Calculated properties

Compound	Symmetry	System	Functional	Remark	Heat of formation [eV/atom]	measured
Ge2Sb2Se2Te3	#8	-	DFT-r2SCAN	-	-0.1	-
ordered Mg0.2Cd0.8S	#82	-	DFT-r2SCAN	-	-1.0	-
TiSi2C2Sn	#44	-	MACE-MPA-0 (machine-learned potential)	-	0.1	-
ScYN2	#156	-	revPBE	-	-1.8	-
NbCrP8	#5	-	DFT-PBE	doubtful: it includes the strain energy of another functional's geometry	-0.3	-
Ta2NbC3	P-62m	-	DFT-r2SCAN	-	-0.2	-
SnSiC2	P-3m1	-	DFT-r2SCAN	doubtful: it includes the strain energy of another functional's geometry	0.8	-
wurtzite GaAs	-	-	DFT-PBEsol	-	-0.3	GaAs (F-43m): formation enthalpy = -17 kcal/mol (298 K)
Sn2CTe6	#21	-	DFT-r2SCAN	-	0.5	-
O3-NiO2	-	-	PBE+D3(BJ)	-	-0.7	-
PbBi2ZrO6	#121	-	AM05	doubtful: it includes the strain energy of another functional's geometry	-1.4	-
TaMoW2	#47	-	PET-MAD-S 1.6 (machine-learned potential)	-	-0.1	-
ordered Sn0.5Si0.5P0.5As0.5	#160	-	DFT (LDA)	-	0.1	-
AuO2	#63	-	DFT-PBE	doubtful: it includes the strain energy of another functional's geometry	0.2	-
Ba2HfRuO6	Fm-3m	-	MACE-MPA-0 (machine-learned potential)	-	-2.7	-
TlVCGe	R3m	-	DFT-PBEsol	-	0.9	-
Sn3N4	#159	-	DFT-PBE	doubtful: it includes the strain energy of another functional's geometry	0.4	-
In8Se7S	Pm	-	r2SCAN+D3(BJ)	-	-0.7	-
21R-ZnS	R3m	started as R3m (form 1)	PET-OMat-S (machine-learned potential)	-	-0.8	ZnS (phase not stated): formation enthalpy = -205.3 kJ/mol (298 K)
Ba3SnTi2O9	P4/mmm	-	LAK	doubtful: it includes the strain energy of another functional's geometry	-3.1	-
MgSnO2	#187	-	DFT-PBE	-	-1.5	-
PdCoSi2	#11	-	DFT (LDA)	-	-0.7	-
PbAsSe	-	ultrathin sheet	DFT-r2SCAN	-	0.0	-
PtRu3GeSi3	#6	-	DFT (LDA)	-	-0.5	-